First-principles data

crystal & case & method & remark & result \\
\hline
pristine W(110) & reaction Hf(NMe2)4 → Hf(NMe2)3* + NMe2* (Hf(NMe2)4 = tetrakis(dimethylamido)hafnium) at a full inhibitor layer of butylamine (bound by BuNH2 → C4H10N* + ½ H2; 6.1 per nm²), less one molecule per cell,, slab cell with a surface area of 1.48 nm² & optB88-vdW//r2SCAN+rVV10 & not checked against measurements; from a constrained structure, not a true saddle & apparent barrier (transition state vs. separated reactants) 6.01 eV; activation barrier relative to the adsorbed state 6.83 eV; change in transition-state energy on inhibition, inhibited minus uninhibited, most favourable site on each surface 8.97 eV \\
amorphous SiO₂ surface with an OH density of 4.1 nm⁻² & reaction WF6 → WF5* + F* at a full inhibitor layer of bis(dimethylamino)dimethylsilane (bound by SiMe2(NMe2)2 + H* → SiC4H12N* + C2H7N; 2.1 per nm²), slab cell with a surface area of 1.45 nm² & rev-vdW-DF2//r2SCAN+rVV10 & not checked against measurements; an unconfirmed saddle; one patch of a glass that a learned potential made; the slab has a lower form & apparent barrier (transition state vs. separated reactants) 1.37 eV; activation barrier relative to the adsorbed state 1.73 eV; change in transition-state energy on inhibition, inhibited minus uninhibited, most favourable site on each surface 0.83 eV \\
amorphous HfO₂ surface with an OH density of 6.7 nm⁻² & reaction O-H* + Hf(NMe2)4 → O-Hf(NMe2)3* + HNMe2 (Hf(NMe2)4 = tetrakis(dimethylamido)hafnium) at a full inhibitor layer of methanesulfonic acid (bound by MeSO3H + OH* → CH3SO3* + H2O; 4.2 per nm²), less one molecule per cell,, slab cell with a surface area of 1.19 nm² & rev-vdW-DF2//r2SCAN+rVV10 & not checked against measurements; an unconfirmed saddle; one patch of a glass that a learned potential made; the reference layer relaxed to a lower form & apparent barrier (transition state vs. separated reactants) -0.32 eV; activation barrier relative to the adsorbed state 0.41 eV; change in transition-state energy on inhibition, inhibited minus uninhibited, most favourable site on each surface 1.35 eV \\
bare Ru(0001) & reaction Ru(dmpd)2 → C14H21Ru* + H* (by C-H scission; Ru(dmpd)2 = bis(2,4-dimethylpentadienyl)ruthenium) at a full inhibitor layer of acetylacetone (enol) (bound by Hacac → C5H7O2* + ½ H2; 2.5 per nm²), 1.57 nm² cell & optB88-vdW//r2SCAN+rVV10 & not checked against measurements; an unconfirmed saddle; the inhibitors move aside, over an unknown barrier & apparent barrier (transition state vs. separated reactants) 0.30 eV; activation barrier relative to the adsorbed state 1.31 eV; change in transition-state energy on inhibition, inhibited minus uninhibited, most favourable site on each surface 2.91 eV \\
amorphous Si₃N₄ surface with 4.3 NH₂ nm⁻² and 4.3 NH nm⁻² & reaction [C2H3O2]* + Mo(NMe2)4 → NMe2* + [C2H3O2]Mo(NMe2)3 (Mo(NMe2)4 = tetrakis(dimethylamido)molybdenum) at a full inhibitor layer of acetic acid (bound by AcOH + NH2* → C2H3O2* + NH3; 4.3 per nm²), less one molecule per cell,, slab cell with a surface area of 1.16 nm² & r2SCAN+rVV10 & not checked against measurements; an unconfirmed saddle; its edge-sharing tetrahedra may be unusually reactive; one patch of a glass that a learned potential made; the slab has a lower form & apparent barrier (transition state vs. separated reactants) 1.40 eV; activation barrier relative to the adsorbed state 2.21 eV \\
bare Cu(111) & reaction [C4H9O3P]H* + Hf(NEtMe)4 → [C4H9O3P]Hf(NEtMe)3* + HNEtMe (Hf(NEtMe)4 = tetrakis(ethylmethylamido)hafnium) at a full inhibitor layer of butylphosphonic acid (bound by BuPO3H2 → PC4H10O3* + ½ H2; 5.4 per nm²), less one molecule per cell,, 1.48 nm² cell & r2SCAN+rVV10 & not checked against measurements; an unconfirmed saddle; the reference layer relaxed to a lower form & apparent barrier (transition state vs. separated reactants) 0.86 eV; activation barrier relative to the adsorbed state 1.49 eV \\
pristine TiN(100) & reaction [C2H3O2]* + RuCp2 → C5H5* + [C2H3O2]Ru(C5H5)* (RuCp2 = bis(cyclopentadienyl)ruthenium) at a full inhibitor layer of acetic acid (bound by AcOH → C2H3O2* + ½ H2; 5.6 per nm²), slab cell with a surface area of 1.78 nm² & r2SCAN+rVV10 & not checked against measurements; from a constrained structure, not a true saddle & apparent barrier (transition state vs. separated reactants) 3.51 eV; activation barrier relative to the adsorbed state 4.06 eV \\
amorphous Al₂O₃ surface with an OH density of 7.2 nm⁻² & reaction O-H* + MoO2Cl2 → O-MoO2Cl* + HCl at a full inhibitor layer of 1,2-ethanedithiol (bound by ethanedithiol + OH* → C2H5S2* + H2O; 2.7 per nm²), less one molecule per cell,, slab cell with a surface area of 1.11 nm² & ωB97M-V//r2SCAN+rVV10 & not checked against measurements; one patch of a glass that a learned potential made; the slab has a lower form & apparent barrier (transition state vs. separated reactants) -0.23 eV; activation barrier relative to the adsorbed state 1.18 eV; reaction energy to the adsorbed products, relative to the separated reactants -0.89 eV; ΔE, separated reactants → separated products -0.42 eV \\